Relaxed structures from a DFT study of the gas-phase ligand exchange Ti(CH3)2I2 + Al(CH3)3 → Ti(CH3)3I + Al(CH3)2I

They can include metastable forms and fragments. Learned potentials proposed many of the starting structures.

A free molecule (2 C, 6 H, 2 I and 1 Ti atoms, singlet), relaxed in ωB97X-D3(BJ):
11
pbc="F F F"
Ti 0.476 -0.482 -0.424
C -1.016 -0.985 0.843
H -0.782 -0.595 1.848
H -1.099 -2.085 0.88
H -1.962 -0.552 0.476
C 0.47 1.539 -0.358
H 0.667 1.865 0.677
H 1.259 1.921 -1.027
H -0.515 1.906 -0.693
I 2.666 -1.314 0.54
I -0.164 -1.219 -2.761

A free molecule (3 C, 9 H, 1 I and 1 Ti atoms, singlet), relaxed in ωB97X-D3(BJ):
14
pbc="F F F"
Ti -0.219 0.15 -0.512
C 1.763 -0.32 -0.618
H 1.911 -1.165 -1.312
H 2.333 0.551 -0.985
H 2.131 -0.601 0.384
C -0.381 1.639 0.872
H 0.164 2.534 0.523
H -1.443 1.9 1.019
H 0.048 1.302 1.831
C -1.152 -1.479 0.287
H -2.226 -1.262 0.427
H -0.699 -1.724 1.264
H -1.044 -2.342 -0.392
I -1.187 0.817 -2.787

The products' complex (1 Al, 5 C, 15 H, 2 I and 1 Ti atoms, singlet), relaxed in ωB97X-D3(BJ):
24
pbc="F F F"
Ti -0.084 -0.927 0.988
C 0.663 -0.798 2.913
H 0.695 0.246 3.262
H -0.019 -1.375 3.561
H 1.674 -1.234 2.979
C -0.121 -2.983 1.044
H -0.933 -3.352 0.395
H 0.84 -3.369 0.661
H -0.277 -3.35 2.07
I 1.847 0.994 0.413
I -0.221 -1.189 -1.853
Al 0.628 1.288 -1.907
C 1.969 1.482 -3.3
H 2.734 0.691 -3.239
H 2.486 2.455 -3.225
H 1.512 1.429 -4.303
C -1.957 -0.227 1.365
H -2.554 -0.198 0.439
H -2.446 -0.888 2.101
H -1.874 0.788 1.788
C -0.903 2.448 -1.586
H -1.493 2.117 -0.716
H -0.585 3.487 -1.394
H -1.58 2.465 -2.457

The reactants' complex (1 Al, 5 C, 15 H, 2 I and 1 Ti atoms, singlet), relaxed in ωB97X-D3(BJ):
24
pbc="F F F"
Ti 1.753 -1.547 0.765
C 0.393 -2.461 1.934
H 0.765 -2.492 2.972
H 0.226 -3.486 1.563
H -0.542 -1.878 1.878
C 2.015 0.258 1.615
H 2.357 0.133 2.656
H 2.769 0.815 1.033
H 1.05 0.79 1.586
I 3.918 -2.822 0.978
I 0.847 -1.326 -1.636
Al -1.002 0.882 -1.195
C -1.827 0.303 0.499
H -2.182 -0.741 0.453
H -1.191 0.409 1.393
H -2.722 0.925 0.684
C -2.003 0.526 -2.846
H -1.369 0.593 -3.747
H -2.812 1.268 -2.972
H -2.481 -0.469 -2.846
C 0.314 2.341 -1.186
H 0.912 2.356 -2.114
H -0.204 3.316 -1.129
H 1.018 2.309 -0.338
